formula & system & theory & remark & result \\
\hline
elementary step cyclo[CH2CH2CH2CHCH]* → cyclo[CH2CH2CHCHCH]* + H* on the Mo(111) surface & - & RPBE//rev-vdW-DF2 & - & activation barrier relative to the adsorbed reactant 0.39 eV; saddle-point energy with respect to the gaseous reactant -0.08 eV \\
reaction SiCH3* → CH3* + Si* on Si-terminated TiSi(210) (axes b < c < a) & - & rev-vdW-DF2 & this method missed its lab check & activation barrier relative to the adsorbed reactant 0.96 eV \\
splitting of chemisorbed SiFI2 into adsorbed SiI2 and a fluorine adatom on Si-terminated CoSi2(111) & - & RPBE//rev-vdW-DF2 & - & activation barrier relative to the adsorbed reactant 0.48 eV \\
the reaction H2O* → OH* + H* on Ni/Si-terminated NiSi(010) (axes b < a < c) & - & r2SCAN+rVV10//rev-vdW-DF2 & the same calculation in rev-vdW-DF2 missed its lab check & activation barrier relative to the adsorbed reactant 0.11 eV; saddle-point energy with respect to the gaseous reactant -0.66 eV \\
the reaction cyclo[CCCHCHCH]* → CCHCHCHC* on Si-terminated ZrSi2(021) (axes c < a < b) & - & rev-vdW-DF2 & this method missed its lab check; the saddle has no imaginary mode on a rigid slab & activation barrier relative to the adsorbed reactant 1.14 eV \\
reaction Si2* → 2 Si* on Si-terminated PtSi(011) (axes b < a < c) & - & RPBE//rev-vdW-DF2 & - & activation barrier relative to the adsorbed reactant 0.52 eV \\
the reaction OH* → H* + O* on Si-terminated C54-TiSi2(111) & - & optB88-vdW//rev-vdW-DF2 & the same calculation in rev-vdW-DF2 missed its lab check & activation barrier relative to the adsorbed reactant 0.69 eV \\
the reaction SiCl2I2* → SiClI2* + Cl* on Si-terminated tetragonal WSi2(112) & - & RPBE//rev-vdW-DF2 & an adsorbate has partly split; further bonds break past the saddle & activation barrier relative to the adsorbed reactant 0.84 eV \\
the reaction Ti(NH2)I4* → Ti(HI)(NH)I3* on N/Ti-terminated TiN(100) & - & r2SCAN+rVV10//rev-vdW-DF2 & the same calculation in rev-vdW-DF2 missed its lab check; further bonds break past the saddle & activation barrier relative to the adsorbed reactant 1.30 eV \\
CCC* → C2* + C* on Al/Ir-terminated IrAl(110) & - & r2SCAN+rVV10//rev-vdW-DF2 & the same calculation in rev-vdW-DF2 missed its lab check & activation barrier relative to the adsorbed reactant 1.25 eV \\
Al(CH3)2Cl2(a) → Al(CH3)2Cl(a) + Cl(a) on CoAl(110)-Al/Co & - & r2SCAN+rVV10//rev-vdW-DF2 & the same calculation in rev-vdW-DF2 missed its lab check; a bond is so stretched that an adsorbate may be little more than its pieces; a pose with a barely broken bond is lower; the slab's lower magnetic state isn't used & activation barrier relative to the adsorbed reactant 0.36 eV \\
the reaction CH2C* → CH2* + C* on Si-terminated Mo3Si(110) & - & RPBE//rev-vdW-DF2 & - & activation barrier relative to the adsorbed reactant 1.85 eV \\
CH2CHCH2* ⟶ CH2CCH2* + H* at the Si-terminated (011) facet of IrSi (lattice constants b < a < c) & - & optB88-vdW//rev-vdW-DF2 & the same calculation in rev-vdW-DF2 missed its lab check & activation barrier relative to the adsorbed reactant 1.47 eV \\
Al(CH3)3Cl* dissociation to Al(CH3)3* + Cl* at the (111) surface of rhodium & - & RPBE//rev-vdW-DF2 & a pose with a barely broken bond is lower; an earlier saddle may be higher; the saddle is mainly another motion than the bond's breaking; further bonds break past the saddle & activation barrier relative to the adsorbed reactant 0.47 eV \\
H loss from CH3O* to give HCHO* and H* on the Si-terminated (210) facet of HfSi (axis convention b < c < a) & - & optB88-vdW//rev-vdW-DF2 & the same calculation in rev-vdW-DF2 missed its lab check & activation barrier relative to the adsorbed reactant 1.49 eV \\
the reaction CH2CH* → CH2* + CH* on Mo/N-terminated β-Mo2N(001) & - & RPBE//rev-vdW-DF2 & - & activation barrier relative to the adsorbed reactant 0.63 eV \\
the reaction CNH2* → CNH* + H* on Si-terminated MnP-type RhSi(011) (axes b < a < c) & - & optB88-vdW//rev-vdW-DF2 & the same calculation in rev-vdW-DF2 missed its lab check & activation barrier relative to the adsorbed reactant 1.07 eV \\
splitting of chemisorbed CH3C(CH)CH2 into adsorbed CH3C(C)CH2 and a hydrogen adatom on Al-terminated RuAl(100) & - & r2SCAN+rVV10//rev-vdW-DF2 & the same calculation in rev-vdW-DF2 missed its lab check & activation barrier relative to the adsorbed reactant 1.17 eV \\
PF2O* dissociation to PF2* + O* at the (0001) surface of ruthenium & - & RPBE//rev-vdW-DF2 & - & activation barrier relative to the adsorbed reactant 1.21 eV \\
formation of CH3* and SiCl* from SiClCH3* on (10-11)-oriented hexagonal MoSi2 with a terminating Si layer & - & RPBE//rev-vdW-DF2 & - & activation barrier relative to the adsorbed reactant 1.20 eV \\
surface reaction Ta(NH)F3(a) → TaNF3(a) + H(a) on the N termination of ε-TaN(10-11) & - & optB88-vdW//rev-vdW-DF2 & the same calculation in rev-vdW-DF2 missed its lab check & activation barrier relative to the adsorbed reactant 0.92 eV \\
the reaction Ir(acac)(CO)2* → Ir(acac)(CO)* + CO* on Ir(111) precovered with 1.2 acac per nm² & 1.61 nm² cell, acac: acetylacetonate & RPBE//rev-vdW-DF2 & - & activation barrier relative to the adsorbed reactant 0.36 eV; saddle-point energy with respect to the gaseous reactant 0.02 eV; transition-state destabilization relative to the clean surface, both energies referenced to the gas (positive = less stable) 0.20 eV \\
splitting of chemisorbed NbBr3 into adsorbed NbBr2 and a bromine adatom on Si-terminated NbSi2(10-12) & - & r2SCAN+rVV10//rev-vdW-DF2 & the same calculation in rev-vdW-DF2 missed its lab check; the surface itself rearranges & activation barrier relative to the adsorbed reactant 0.56 eV \\
CH3NH(a) → CH3N(a) + H(a) on Al3Sc(111)-Al/Sc & - & RPBE//rev-vdW-DF2 & - & activation barrier relative to the adsorbed reactant 0.93 eV \\